{"compound": "tetragonal InBSb2", "space_group": "#115", "method": "DFT (PBE)", "cell volume per atom [Å^3/atom]": 26.5}
{"compound": "tetragonal Pb2ZrTiO6 (PZT 50/50)", "space_group": "#99", "method": "hybrid DFT (HSE06)", "calculated band-gap energy [eV]": 2.98}
{"compound": "Al2NP", "space_group": "P3m1", "method": "DFT (LDA)", "N(E) within ~0.4 eV of E_F [states/eV per atom]": 0.178}
{"compound": "trigonal Mo2TaN3", "space_group": "#164", "system": "at 9 GPa", "method": "DFT (r2SCAN)", "cell volume per atom [Å^3/atom]": 10.1}
{"compound": "rhombohedral Cd7S5Se2", "space_group": "#160", "system": "+2% uniaxial strain along [1-100]", "method": "PET-MAD-S 1.6+D3(BJ) (machine-learned potential)", "cell volume per atom [Å^3/atom]": 26.0}
{"compound": "zinc-blende gallium phosphide", "measured": "static permittivity 11.11 (cubic)", "method": "DFT (PBEsol)", "ε_s": 12.7}
{"compound": "orthorhombic LiAlO2 (lithium aluminum oxide)", "space_group": "#65", "system": "on the lattice of LiGaO2", "method": "HSE06@PBE", "calculated smallest valence-to-conduction band gap at the same k-point [eV]": 5.437}
{"compound": "KCrO2", "space_group": "C2/m", "method": "hybrid DFT (HSE06)", "highest spin magnetic moment among all atomic sites [Bohr magnetons]": 2.521}
{"compound": "monoclinic SnMg2SiN4", "space_group": "#5", "system": "at 12 GPa", "method": "DFT (PBE)", "remark": "doubtful", "direction-averaged hole mass m_h (harmonic mean) [mₑ]": 3.782}
{"compound": "rhombohedral Co3GeSnS2", "space_group": "#166", "method": "DFT (LDA)", "N(E) within ~0.2 eV of E_F [states/eV per atom]": 0.660}
{"compound": "tetragonal HgCa2H6", "space_group": "#139", "method": "PET-OMAD-S (machine-learned potential)", "lowest ω_opt(Γ) (< 0 if imaginary) [1/cm]": -396.6}
{"compound": "cubic cesium hexafluoroaluminate", "space_group": "#225", "method": "hybrid DFT (HSE06)", "calculated smallest valence-to-conduction band gap at the same k-point [eV]": 8.737}
{"compound": "cubic PbHfO3", "space_group": "Pm-3m", "method": "DFT (PBEsol)", "length of lattice vector a [Å]": 4.107, "mass per unit volume [g/cm3]": 10.39, "average distance from each atom to its closest neighbor [Å]": 2.224}
{"compound": "hexagonal WVS2Se2", "space_group": "#187", "system": "on the lattice of TaWS2Se2", "method": "vdW-DF", "calculated band-gap energy [eV]": 0.00}
{"compound": "rhombohedral InYN2", "space_group": "#166", "method": "DFT (PBE)", "lowest ω_opt(Γ) (< 0 if imaginary) [1/cm]": 76.82}
{"compound": "monoclinic Zn3Hg2CdO6", "space_group": "#8", "system": "+1.5% biaxial strain in the (100) plane", "method": "DFT (PBEsol)", "maximum distance from Cd to its first-shell neighbors [Å]": 2.219, "ε_⊥ (normal to the (100) plane) [%]": -1.659}
{"compound": "WVSeTe3", "space_group": "P3m1", "method": "DFT (LDA)", "highest spin magnetic moment among all atomic sites [Bohr magnetons]": 0.600}
{"compound": "monoclinic AlGaLu2O6", "space_group": "#8", "method": "MACE-MPA-0 (machine-learned potential)", "Voigt–Reuss–Hill shear modulus [GPa]": 58.82, "Young's modulus E in the Hill approximation [GPa]": 152.6}
{"compound": "WSeTe", "space_group": "P-6m2", "method": "HSE06@PBE", "calculated band-gap energy [eV]": 1.07}
{"compound": "hexagonal Pt5Y", "space_group": "#191", "method": "DFT (PBEsol)", "E_form [eV per atom]": -0.67}
{"compound": "tetragonal Mn2RbAsSe", "space_group": "#119", "method": "MACE-MPA-0 (machine-learned potential)", "remark": "not the ground state", "elastic stiffness c11 [GPa]": 53.51, "elastic stiffness c12 [GPa]": 27.85, "elastic stiffness c13 [GPa]": 10.32, "elastic stiffness c33 [GPa]": 34.20, "elastic stiffness c44 [GPa]": -36.46}
{"compound": "monoclinic ZnBaOSe", "space_group": "#6", "system": "+1.5% biaxial strain in the (001) plane", "method": "HSE03", "calculated band-gap energy [eV]": 1.82}
{"compound": "C40 tantalum disilicide", "measured": "a = 4.773, c = 6.552 Å (CrSi2 type), density 9.14 g/cm³ (C40)", "method": "DFT (r2SCAN)", "length of lattice vector a [Å]": 4.783, "lattice parameter c [Å]": 6.555, "mass per unit volume [g/cm3]": 9.094, "average distance from each atom to its closest neighbor [Å]": 2.567, "shortest Ta–X distance (X in the first shell) [Å]": 2.604, "maximum distance from Ta to its first-shell neighbors [Å]": 2.832}
{"compound": "trigonal ordered Cd0.5Mg0.5Te", "space_group": "#156", "method": "DFT (PBEsol)", "Voigt–Reuss–Hill shear modulus [GPa]": 12.26, "Young's modulus E in the Hill approximation [GPa]": 33.26, "elastic stiffness c11 [GPa]": 56.59, "elastic stiffness c12 [GPa]": 32.90, "elastic stiffness c13 [GPa]": 26.74}
{"compound": "tetragonal Bi2O2Se (bismuth oxyselenide)", "space_group": "#139", "method": "DFT (PBEsol)", "calculated smallest valence-to-conduction band gap at the same k-point [eV]": 1.440}
{"compound": "HfSe2 (hafnium diselenide)", "system": "sheet, -0.8% biaxial strain in its plane", "method": "DFT (PBEsol)", "ionisation energy [eV]": 5.37}
{"compound": "Ca2AsBr", "space_group": "P-6m2", "method": "PET-OMat-S (machine-learned potential)", "cell volume per atom [Å^3/atom]": 33.6}
{"compound": "rhombohedral LiBiO3 (lithium bismuthate)", "space_group": "#161", "method": "MACE-MPA-0 (machine-learned potential)", "cell volume per atom [Å^3/atom]": 12.1}
{"compound": "orthorhombic CdPbSeTe", "space_group": "#38", "method": "DFT (PBE)", "N(E) within ~0.2 eV of E_F [states/eV per atom]": 0.119}
{"compound": "hexagonal ordered Hg0.5Zn0.5S", "space_group": "#186", "system": "at 4.5 GPa", "method": "DFT (PBE)", "direction-averaged hole mass m_h (harmonic mean) [mₑ]": 0.208}
{"compound": "orthorhombic Mn3C (trimanganese carbide)", "space_group": "#62", "method": "PET-OMat-S (machine-learned potential)", "cell volume per atom [Å^3/atom]": 9.2}
{"compound": "hexagonal CuAl5Ir", "space_group": "#187", "system": "+4.5% biaxial strain in the (0001) plane", "method": "DFT (PBE)", "cell volume per atom [Å^3/atom]": 16.0}